Computed values

* amorphous SiO2 film surface with an areal OH density of 4.1/nm², tetrakis(dimethylamido)hafnium adsorbed on a full inhibitor layer of butyl(dimethylamino)dimethylsilane (bound by SiMe2(nBu)(NMe2) + H* → SiC6H15* + C2H7N; 2.1 per nm²), 1.45 nm² of surface per supercell: transition-state theory on optB88-vdW//r2SCAN+rVV10 (remark: not checked against measurements; one patch of a glass that a learned potential made; the slab has a lower form; with estimated vibrations) Arrhenius activation energy of molecular desorption (250 °C) 1.06 eV, log10 of the rate constant of molecular desorption in s⁻¹ (150 °C) 6.5, log10 of the rate constant of molecular desorption in s⁻¹ (250 °C) 8.9, log10 of the rate constant of molecular desorption in s⁻¹ (350 °C) 10.5